Si on the B site in hexagonal BN (at the measured lattice, charge 0, spin 1/2, about C3v symmetry, nucleus: N with 2 B at 1.43 Å and 1 Si at 1.69 Å, 1.69 Å from the atom with the most spin, mean of 3 alike) was studied in r2SCAN on HSE06 geometries (remark: in a test radical the isotropic part was over 25% off the all-electron value), where its isotropic ¹⁴N hyperfine coupling a equals 21.5 MHz and its axial ¹⁴N hyperfine coupling b (A∥ = a + 2b) equals 3.57 MHz.